First-principles data

monoclinic LaCuZrN₂ in P2₁/m, No. 11 (treated as non-magnetic) was studied in DFT-r2SCAN, where its density ρ equals 7.24 g/cc, its energy of cohesion equals 5.95 eV per atom and its density of states at the Fermi level equals 0.236 per eV per atom.
When SiF4 (phase not stated) is measured, the density is 2.133 g/cm³ (90 K). SiF4 in Pbcn was studied in DFT-r2SCAN, where its density ρ equals 2.43 g/cc, its energy relative to competing phases equals -3338 meV atom⁻¹ and its energy of cohesion equals 5.01 eV per atom.
Within r2SCAN+rVV10, trigonal InZrSbO₆ in P321, No. 150 is found to have a density ρ of 6.37 g/cc, an energy relative to competing phases of 19 meV atom⁻¹ and an energy of cohesion of 5.61 eV per atom.
Within DFT-r2SCAN, cubic Hg₂SiOF₆ in Fd-3m, No. 227 is found to have a density ρ of 7.70 g/cc, an energy relative to competing phases of 19 meV atom⁻¹ and an energy of cohesion of 3.64 eV per atom.
Within DFT-PBEsol, Co3Ni in P63/mmc is found to have a density ρ of 9.43 g/cc, an energy relative to competing phases of -11 meV atom⁻¹ and a density of states at the Fermi level of 0.62 per eV per atom.
Al3O5 in P-1 was studied in DFT-r2SCAN, where its density ρ equals 3.34 g/cc, its energy relative to competing phases equals 43 meV atom⁻¹ and its energy of cohesion equals 6.18 eV per atom.
Within DFT-r2SCAN, orthorhombic Y₃Pt₄Ge₄ in Immm, No. 71 is found to have a density ρ of 10.86 g/cc, an energy of cohesion of 5.66 eV per atom and a density of states at the Fermi level of 0.342 per eV per atom.
Within r2SCAN+rVV10, monoclinic Zn₄PF₅ in P2, No. 3 is found to have a density ρ of 4.94 g/cc, an energy relative to competing phases of 33 meV atom⁻¹ and an energy of cohesion of 3.47 eV per atom.
Within r2SCAN+rVV10, rhombohedral LaCr₃As₃ in R3m, No. 160 is found to have a density ρ of 6.19 g/cc, an energy relative to competing phases of 139 meV atom⁻¹, an energy of cohesion of 4.14 eV per atom and a density of states at the Fermi level of 0.36 per eV per atom.
Within DFT-r2SCAN, orthorhombic PdB in Pnma, No. 62 is found to have a density ρ of 9.11 g/cc, an energy relative to competing phases of 203 meV atom⁻¹, an energy of cohesion of 5.15 eV per atom and a density of states at the Fermi level of 0.33 per eV per atom.
Within DFT-r2SCAN, monoclinic HgTeS₃ in P2₁, No. 4 is found to have a density ρ of 5.15 g/cc, an energy relative to competing phases of 79 meV atom⁻¹ and an energy of cohesion of 2.34 eV per atom.
Within DFT-r2SCAN, monoclinic CaGe₂Bi₂ in P2₁/m, No. 11 is found to have a density ρ of 6.93 g/cc, an energy relative to competing phases of 126 meV atom⁻¹, an energy of cohesion of 3.13 eV per atom and a density of states at the Fermi level of 0.08 per eV per atom.
Within r2SCAN+U, triclinic CuFeNbO₆ in P-1, No. 2 is found to have a density ρ of 4.21 g/cc and an energy relative to competing phases of 55 meV atom⁻¹.
Within DFT-PBEsol, monoclinic Fe₃C₄H₆S₃ in C2/m, No. 12 is found to have a density ρ of 2.64 g/cc, an energy relative to competing phases of 16 meV atom⁻¹ and a density of states at the Fermi level of 0.17 per eV per atom.
triclinic NiCoScF₇ in P-1, No. 2 was studied in r2SCAN+U, where its density ρ equals 4.08 g/cc and its energy relative to competing phases equals 39 meV atom⁻¹.
Within DFT-r2SCAN, triclinic YZnGaO₄ in P-1, No. 2 is found to have a density ρ of 5.56 g/cc, an energy relative to competing phases of 36 meV atom⁻¹ and an energy of cohesion of 5.42 eV per atom.
Within DFT-r2SCAN, ScMo2N3 in Cmcm is found to have a density ρ of 7.42 g/cc, an energy relative to competing phases of 87 meV atom⁻¹, an energy of cohesion of 5.95 eV per atom and a density of states at the Fermi level of 0.28 per eV per atom.
Experimentally, NbSn2 (Fddd) has a density of 8.08 g/cm³. Within r2SCAN+rVV10, NbSn2 in I4/mcm is found to have a density ρ of 8.23 g/cc, an energy of cohesion of 4.69 eV per atom and a density of states at the Fermi level of 0.625 per eV per atom.
Within DFT-r2SCAN, tetragonal MnCr₂VTe₆ in I4₁/amd, No. 141 is found to have a density ρ of 5.83 g/cc, an energy relative to competing phases of 50 meV atom⁻¹, an energy of cohesion of 3.32 eV per atom and a density of states at the Fermi level of 0.34 per eV per atom.
Within r2SCAN+rVV10, triclinic Br₂O₃ (dibromine trioxide) in P-1, No. 2 is found to have a density ρ of 3.70 g/cc, an energy relative to competing phases of 321 meV atom⁻¹ and an energy of cohesion of 2.02 eV per atom.
monoclinic Ca₂RuO₅ in C2, No. 5 was studied in DFT-r2SCAN, where its density ρ equals 4.52 g/cc, its energy relative to competing phases equals 47 meV atom⁻¹ and its energy of cohesion equals 5.25 eV per atom.
Within r2SCAN+rVV10, monoclinic NiTi₂Te₅ in C2/m, No. 12 is found to have a density ρ of 6.60 g/cc, an energy relative to competing phases of 66 meV atom⁻¹, an energy of cohesion of 4.02 eV per atom and a density of states at the Fermi level of 0.46 per eV per atom.
As measured, Ir (Fm-3m) has a density of 22.56 g/cm³ (fcc, 293.15 K) and a cohesive energy of 690 kJ/mol (298 K, enthalpy of atomisation). Ir (iridium) was studied in DFT-r2SCAN, where its density ρ equals 22.47 g/cc, its energy relative to competing phases equals 0 meV atom⁻¹, its energy of cohesion equals 7.12 eV per atom and its density of states at the Fermi level equals 0.87 per eV per atom.
Within r2SCAN+rVV10, monoclinic La₃ScAs₄ in C2/m, No. 12 is found to have a density ρ of 5.83 g/cc, an energy relative to competing phases of 63 meV atom⁻¹, an energy of cohesion of 5.36 eV per atom and a density of states at the Fermi level of 0.06 per eV per atom.
Within DFT-r2SCAN, monoclinic NbFe₄Ru₂Al₅ in P2/m, No. 10 is found to have a density ρ of 6.83 g/cc, an energy relative to competing phases of 102 meV atom⁻¹, an energy of cohesion of 5.01 eV per atom and a density of states at the Fermi level of 0.31 per eV per atom.
triclinic LaAg₂InO₄ in P-1, No. 2 (treated as non-magnetic) was studied in DFT-r2SCAN, where its density ρ equals 7.10 g/cc, its energy of cohesion equals 4.68 eV per atom and its density of states at the Fermi level equals 0.062 per eV per atom.
Measurements on RbF (Fm-3m) find a density of 3.843 g/cm³ (rock salt, polycrystal) and a cohesive energy of 171 kcal/mol. Within DFT-r2SCAN, rocksalt rubidium fluoride is found to have a density ρ of 3.88 g/cc, an energy relative to competing phases of -527 meV atom⁻¹ and an energy of cohesion of 3.68 eV per atom.
Within DFT-r2SCAN, hexagonal Cu₂WO₆ in P6₃/mcm, No. 193 is found to have a density ρ of 7.55 g/cc, an energy relative to competing phases of 258 meV atom⁻¹ and an energy of cohesion of 4.76 eV per atom.
As measured, BiVO4 (pucherite, Pbcn) has a density of 6.69 g/cm³. hexagonal BiVO₄ (bismuth vanadate) in P6₂22, No. 180 was studied in DFT-r2SCAN, where its density ρ equals 5.29 g/cc, its energy relative to competing phases equals 97 meV atom⁻¹ and its energy of cohesion equals 5.07 eV per atom.
KOsBeH7 in C2 was studied in DFT-r2SCAN, where its density ρ equals 4.20 g/cc, its energy relative to competing phases equals -2 meV atom⁻¹ and its energy of cohesion equals 3.10 eV per atom.
tetragonal CoHfSnO₆ in P4₂nm, No. 102 was studied in r2SCAN+U+rVV10, where its density ρ equals 7.57 g/cc and its energy relative to competing phases equals 166 meV atom⁻¹.
When LaGaO3 (perovskite, Pnma) is measured, the density is 7.208 g/cm³ (from unit-cell volume). Within DFT-r2SCAN, monoclinic LaGaO₃ (lanthanum gallate) in P2₁/m, No. 11 is found to have a density ρ of 5.80 g/cc and an energy of cohesion of 5.98 eV per atom.